First-principles data

crystal & symmetry & method & result \\
\hline
MgAg$_2$SbS$_4$ & I$\bar{4}$ & HSE06 & calculated band gap 0.00 eV \\
KZnInP2 & C2/m & r2SCAN+rVV10 & energy above hull (E$_{hull}$) 61 meV per atom; cohesive energy (E$_{coh}$) 2.90 eV atom⁻¹; calculated density 3.69 g/cc \\
AgBa$_2$F$_6$ & Cmce & r²SCAN & mean local plus induced spin moment per Ag atom 1 μ_B \\
Ga$_5$In$_2$ & C2/m & r²SCAN & Bader volume averaged over In sites 24.4 Å³; Bader volume averaged over Ga sites 19.7 Å³ \\
SnCo$_2$Sc$_8$ & C2/m & r²SCAN & Fermi-level DOS projected onto Sc 3d orbitals (per eV per Sc atom) 0.74; Fermi-level DOS projected onto Co 3d orbitals (per eV per Co atom) 0.38; Fermi-level DOS projected onto Sn 5s orbitals (per eV per Sn atom) 0.022; Fermi-level DOS projected onto Sn 5p orbitals (per eV per Sn atom) 0.14 \\
AuCuF$_4$ & I4/mcm & r²SCAN & ε″ (interband, 0.5 eV) 27; ε″ (interband, 0.75 eV) 6.3; ε″ (interband, 1 eV) 3.2; ε″ (interband, 1.25 eV) 3.0; ε″ (interband, 1.5 eV) 2.3; ε″ (interband, 2 eV) 2.4 \\
Au$_2$Sc$_7$Se$_2$ & Imm2 & r²SCAN & Bader volume averaged over Sc sites 13.9 Å³; Bader volume averaged over Au sites 38.0 Å³; Bader volume averaged over Se sites 30.4 Å³ \\
Mg$_4$ScY$_3$ & P4/mmm & r²SCAN & nearest-neighbour Sc–Mg distance 3.15 Å; nearest-neighbour Y–Mg distance 3.29 Å \\
C$_5$H$_9$N$_2$O$_8$Tb & C222$_1$ & r2SCAN+rVV10 & nearest-neighbour N–H distance 1.02 Å; nearest-neighbour H–C distance 1.09 Å; nearest-neighbour C–O distance 1.25 Å; nearest-neighbour Tb–O distance 2.29 Å \\
SnNi$_8$La$_3$ & R3m & r²SCAN & formation energy from the elements -0.25 eV atom⁻¹ \\
V$_2$FeO$_4$ & C2/c & HSE06 & calculated band gap 2.22 eV \\
RhZr$_4$Sc & C2/m & r²SCAN & color coordinate L* 80; CIELAB a* 1; b* (CIELAB color) 3; CIELAB chroma C* 3 \\